First-principles data

CdAs₂ (I4₁22)
functional: DFT-r2SCAN
calculated band gap: 0.63 eV
lab value: band gap = 1.0 eV (tetragonal)

CaV4O8 (Cm)
functional: r²SCAN+U
magnetic moment: 0.00 Bohr magnetons per atom

(211)-oriented TaNbW₂ surface (Fm3̄m)
functional: DFT-r2SCAN
WF: 4.00 eV

MgHf2O5 (Cmcm)
functional: DFT-r2SCAN
bulk modulus B: 161 GPa

Ba₅PtSe₄ (I4/m)
functional: r²SCAN+rVV10
mass per unit volume: 5.63 g/cm3
ΔE vs. competing phases: 41 meV/atom
cohesive energy of the solid: 4.84 eV atom⁻¹

chalcopyrite CuAlS₂
functional: r²SCAN+rVV10
bulk modulus B: 91 GPa
lab value: bulk modulus = 94 GPa (chalcopyrite)

Bi2Sc3Zr3N4 (Pnnm)
functional: DFT-r2SCAN
magnetic moment: 0.00 Bohr magnetons per atom

Sm₂MnRhO₆ (P2₁/c)
functional: r²SCAN+U
remark: 4f moments left out
site magnetic moment (max.): 3.30 μB
magnetization: 0.00 T
energy of the lowest non-ferromagnetic order relative to the ferromagnetic state: -8 meV per magnetic atom

NbO(AsO4) (Cc), neutral O vacancy
functional: DFT-r2SCAN
total magnetic moment change ΔM upon vacancy formation: 0.00 μB

NaTlBi₂Ti₂O₈ (P2₁)
functional: DFT-HSE06
calculated band gap: 3.21 eV

(101̄3)-oriented NaNbTe₂ surface (P6₃/mmc)
functional: r²SCAN+rVV10
remark: perhaps lowered by a distortion
γ_surf: 0.69 J/m2

Al₂SnTe (I4̄2d)
functional: r²SCAN+rVV10
bulk modulus B: 48 GPa

Na₂Ba₄O₅ (P3̄m1)
functional: r²SCAN+rVV10
magnetic moment: 0.00 Bohr magnetons per atom

(331)-oriented CdBe₃Te₄ surface (P4̄3m)
functional: r²SCAN+rVV10
γ_surf: 0.59 J/m2

AuGa₆Br₆Cl₅ (P1)
functional: r²SCAN+rVV10
magnetic moment: 0.00 Bohr magnetons per atom

Mo₃ReSi₈ (Pm), H interstitial defect
functional: DFT-r2SCAN
binding energy (BE) of one additional H atom: -1.36 eV
relaxation volume of one H interstitial: 3.5 Å^3
M_tot(host cell + one H atom) − M_tot(host cell): 0.00 μB

NiRh₃O₈ (P2), neutral O-site vacancy, oxygen-rich environment
functional: DFT-r2SCAN
energy of formation: 2.21 eV

Ca₄SiTe₂ (Cc)
functional: DFT-r2SCAN
bulk modulus B: 39 GPa

NaV₂O₅ (P1̄)
functional: DFT-r2SCAN
bulk modulus B: 52 GPa

TiGeO₄ (Pmma), ion: O, by: vacancy, directions: 1
functional: r²SCAN+U (on a learned potential's structures, which DFT didn't relax again where its forces were small, with any size correction from that potential's own relaxations)
E_m(V_O) along the lowest-barrier path: 0.29 eV

Ba4La2Fe3GaO12F2 (Pmma)
functional: r²SCAN+U
mass per unit volume: 6.33 g/cm3
ΔE vs. competing phases: 17 meV/atom

Pb2LaCl2F5 (Cmcm)
functional: r²SCAN+rVV10
heat of formation: -3.02 eV atom⁻¹

βII-Li₂MnSiO₄
functional: r²SCAN+U
site magnetic moment (max.): 4.08 μB
magnetization: 0.00 T
energy of the lowest non-ferromagnetic order relative to the ferromagnetic state: -5 meV per magnetic atom

Dy₂W₃O₁₂ (R3̄c)
functional: DFT-r2SCAN
mass per unit volume: 4.76 g/cm3
ΔE vs. competing phases: 25 meV/atom
lab value: Dy2W3O12 (C2/c): density = 7690 kg/m³

SnTa₃O₆ (P6₃)
functional: DFT-r2SCAN
shear elastic modulus: 59 GPa
Young's modulus (Y): 146 GPa

TiTa3N4 (P-6m2)
functional: DFT-r2SCAN
mass per unit volume: 12.75 g/cm3
ΔE vs. competing phases: 124 meV/atom
cohesive energy of the solid: 7.34 eV atom⁻¹
density of states at the Fermi energy: 0.35 per eV per atom

Hf2PdN (P4/nmm)
functional: DFT-r2SCAN
mass per unit volume: 13.27 g/cm3
ΔE vs. competing phases: 79 meV/atom
cohesive energy of the solid: 6.65 eV atom⁻¹
density of states at the Fermi energy: 0.35 per eV per atom

MnNb₃₅N₁₈ (Cm)
functional: DFT-PBEsol
magnetic moment: 0.00 Bohr magnetons per atom

(0001)-oriented Sb₂SiTe₄ surface (R3̄m)
functional: r²SCAN+rVV10
IP: 4.82 eV

Ca₁₆AuTi₁₅O₄₈ (P1)
functional: r²SCANh
calculated band gap: 1.86 eV

Sc2In(AsO4)3 (Imma), (100) surface
functional: DFT-r2SCAN
γ_surf: 0.64 J/m2

AgPb₂Nb₃O₁₀ (P3m1)
functional: DFT-r2SCAN
heat of formation: -2.29 eV atom⁻¹